[r2SCAN+rVV10] Cs2La6N2Te7 (C2/m): Cs 5p orbital occupancy per atom = 6.0, occupied Cs 5p band center relative to the valence band maximum = -8.36 eV, La 5d orbital occupancy per atom = 1.8, occupied La 5d band center relative to the valence band maximum = -2.16 eV, La 4f orbital occupancy per atom = 0.2, occupied La 4f band center relative to the valence band maximum = -0.96 eV
[r2SCAN+rVV10] CsCaBiCl6 (cesium calcium bismuth chloride) (P312): occupied Cl 3p band center relative to the valence band maximum = -1.43 eV